DFT results

- Mo4NbW (P3m1): HSE06 average volume per atom 16 Å³ per atom
- RbScGeBr3Cl3 (P1): GGA-PBEsol compression modulus 14 GPa